Calculated properties

When a F interstitial defect in TiB2 (space group P6/mmm) (lowest-energy site, F coordinated by 1 B and 3 Ti, F from HF with H2 as by-product) is calculated with PBEsol on rescaled r2SCAN geometries (remark: not checked against measurements), the solution energy without ZPE correction is 6.63 eV and the ΔE_sol (with r2SCAN ZPE correction) is 6.61 eV.
We ran PBEsol on r2SCAN geometries on a Mg interstitial defect in IrO2 (space group P42/mnm) (remark: not checked against measurements) and found that its Mg defect formation energy (reference: elemental bulk Mg) is -0.18 eV.
We ran DFT (r2SCAN) on Be at the B position in ZrB2 (space group P6/mmm) (remark: not checked against measurements; may not be converged with the cell's size) and found that its solution energy of Be relative to bulk Be and bulk B is 0.85 eV.
When an Mo atom inserted into amorphous TeO2 (q = +3, EF = Eg/2 above the VBM, average of the lowest-energy sites of all cells) is calculated with DD-PBE0 on r2SCAN geometries (remark: not checked against measurements; a learned potential made the glass), the E_sol (ref. free Mo atom) is -6.70 eV.
We ran PBEsol on rescaled r2SCAN geometries on N trapped at a vacancy in Ag (space group Fm-3m) (N next to 5 Ag, including the vacancy's formation, N taken from N2 gas) (remark: not checked against measurements; a site further from the vacancy may bind it more) and found that its solution energy without ZPE correction is 3.73 eV and its ΔE_sol (with r2SCAN ZPE correction) is 3.71 eV.
When Y at the Si position in TaSi2 (space group P6222) is calculated with RPBE on r2SCAN geometries (remark: not checked against measurements), the solution energy of Y relative to bulk Y and bulk Si is 3.01 eV.
We ran DFT (r2SCAN) on carbon trapped by the nitrogen vacancy in HfN (space group Fm-3m) (C uptake from CH4 with H2 evolution, at a site bordered by 6 Hf, counting the cost of creating the vacancy by moving one N to its elemental phase) (remark: not checked against measurements) and found that its solution energy without ZPE correction is 2.38 eV and its zero-point-corrected energy of solution ΔE_sol is 1.83 eV.
When an extra W atom in amorphous SiO2 of ordinary density, built by bond switching (charge 0, mean over cells' lowest sites) is calculated with HSE06 on r2SCAN geometries (remark: not checked against measurements; the glass is a bond-switching model), the E_sol (ref. free W atom) is -1.68 eV.